Q: What does rev-vdW-DF2 give for a neutral V_In center (site 1 of 2) in tetragonal Pd12AuIn3 (P4/mmm) (32 atoms per supercell, pure elements as reference) (remark: doubtful: it includes the strain energy of another functional's geometry)?
A: The formation energy is 3.12 eV.

Task: estimate the DFT-r2SCAN result for a neutral Sn interstitial in BaPdSn (P213) (24-atom cell, from the pure elements).
Answer: formation energy 1.11 eV

Q: What does TM give for a neutral V_Cr center in cubic Cs2NaCrF6 (Fm-3m) (40 atoms per supercell, pure elements as reference) (remark: doubtful: it includes the strain energy of another functional's geometry)?
A: The formation energy is 11.08 eV.

Q: What does PET-OMAD-S (machine-learned potential) give for a neutral V_Mg center (10-fold site) in monoclinic Mg9LaSc2 (C2/m) (36 atoms per supercell, pure elements as reference)?
A: The formation energy is 0.88 eV.